First-principles data

Compound; Symmetry; Case; Functional; Remark; dNN(N–C) [Å]; Distance from N to each of its 2nd to 3rd closest C neighbors [Å]
C; Fd-3m; interstitial N, charge +1; DFT-PBEsol; from a small supercell, whose images affect the defect strongly; 1.26; 1.39